r2SCAN gives the (1 0 0) facet of BiNi2La6 in No. 71 (NM calculation) an electron work function of 2.73 eV. As measured, Ti5Si3 (P63/mcm) has a work function of 3.71 eV. PBEsol predicts that the (11-22) facet of Ti5Si3 in No. 193 has an electron work function of 3.95 eV. r2SCAN gives the (120) surface of NaGe in I41/a an electron work function of 2.85 eV. r2SCAN predicts that the (1 1 0) facet of Be4Pd3Ni in No. 123 (NM calculation) has an electron work function of 5.06 eV. r2SCAN predicts that the (1 1 0) facet of α-MoB has an electron work function of 4.73 eV. r2SCAN gives the (11-21) facet of ThB2 in No. 191 an electron work function of 2.35 eV. r2SCAN predicts that the (1 0 0) facet of Sn3ScCa4 in No. 140 has an electron work function of 3.22 eV. r2SCAN predicts that the (1 1 0) facet of full-Heusler TiCo2Ge has an electron work function of 4.38 eV. r2SCAN predicts that the (0 0 1) facet of Nb9Cr4S16 in No. 5 has an electron work function of 3.94 eV. r2SCAN gives the (1 1 1) facet of AuCu3-type Ga3Ho an electron work function of 4.08 eV. r2SCAN predicts that the (2 1 3) facet of Ge2Si in No. 139 has an electron work function of 4.82 eV. r²SCAN+D4 gives the (1 0 -1) facet of TaSe3 in No. 11 an electron work function of 4.52 eV. r2SCAN predicts that the (210) surface of TiCoP in Pnma (no spin) has an electron work function of 4.32 eV. r2SCAN predicts that the (1 0 3) facet of SnHf2 in No. 62 has an electron work function of 3.90 eV. r2SCAN gives the (3 1 0) facet of Mo2MgSi2 in No. 127 an electron work function of 4.17 eV. r2SCAN predicts that the (10-11) facet of Pb4Pt3Pd in No. 164 has an electron work function of 4.20 eV. PBEsol predicts that the (310) surface of Ba2Cu2Ga in Immm has an electron work function of 2.64 eV. r²SCAN+rVV10 gives the (01-18) surface of La2Al2Si2As in R-3m an electron work function of 3.94 eV. r2SCAN predicts that the (1 0 9) facet of Al2Ag6Ni in No. 139 (NM calculation) has an electron work function of 4.50 eV. r2SCAN gives the (001) surface of ScZr4Co2Ni3Sn5 in C2 an electron work function of 3.91 eV. r²SCAN+rVV10 predicts that the (1 0 1) facet of CuLaAs2 in No. 129 has an electron work function of 4.43 eV. PBEsol gives the (6 0 1) facet of AlPt5Zr in No. 12 an electron work function of 4.32 eV. r2SCAN gives the (031) surface of Pt3Ga2Si4 in Pmmn an electron work function of 4.85 eV. r2SCAN gives the (010) surface of TaCoNi2 in Cmcm an electron work function of 4.80 eV. PBEsol gives the (1 0 5) facet of Ru2AcGe2 in No. 139 an electron work function of 3.47 eV. r2SCAN predicts that the (1 0 2) facet of Cu2SmSi2 in No. 139 has an electron work function of 3.54 eV. r2SCAN gives the (110) surface of TaAl2Si in I4/mmm an electron work function of 4.39 eV. r2SCAN gives the (1 0 1) facet of Sn2Zr in No. 63 an electron work function of 4.11 eV. r2SCAN gives the (3 1 0) facet of Mo3Sb in No. 223 an electron work function of 4.26 eV. r2SCAN predicts that the (1 2 2) facet of Co2FeB in No. 62 has an electron work function of 4.68 eV. r2SCAN predicts that the (1 0 1) facet of Sc2Zn2Bi2Ba3O5 in No. 139 has an electron work function of 1.71 eV. r2SCAN gives the (01-13) facet of Co7Ge2 in No. 164 an electron work function of 4.82 eV.